| Crystal | Space group | Method | Remark | ΔH$_f$ [eV atom⁻¹] |
|---|---|---|---|---|
| YGa4AlAs6 | P3m1 | MACE-MPA-0 (machine-learned potential) | - | -0.44 |
| LaRhSi$_3$ | I4mm | r2SCAN+rVV10+SOC | - | -0.88 |
| Zr$_4$CdGa | I422 | DFT (LDA) | doubtful: it includes the strain energy of another functional's geometry | -0.23 |
| LaSc2InN4 | Pmmm | DFT-PBEsol | - | -1.15 |
| BeHgCdSe$_3$ | Imm2 | r2SCAN-L | doubtful: it includes the strain energy of another functional's geometry | -0.51 |
| KNaPb$_2$Br$_6$ | R3 | optB88-vdW | doubtful: it includes the strain energy of another functional's geometry | -1.50 |
| HfMoN$_2$ | P312 | DFT-PBEsol | - | -1.07 |
| ZnPb$_3$S$_2$Se$_2$ | Pmm2 | DFT-PBEsol | - | -0.46 |
| Y$_2$W$_2$S$_9$ | P$\bar{1}$ | DFT-PBEsol | - | -0.97 |
| Na2LiAgBe4Sb4 | C2/m | DFT (r2SCAN) | doubtful: this method may have relaxed the cell to another structure than the given one | -0.15 |
| bismuth scandate | R3c | DFT (r2SCAN) | - | -2.58 |
| Hf3Pt2SSe9 | P3m1 | r2SCAN+rVV10 | - | -1.13 |